DFT results

crystal	symmetry	functional	remark	E$_{form}$ [eV atom⁻¹]
Ba2Al2O5	P4/mmm	HSE06	doubtful: two programs disagree under PBEsol	-2.89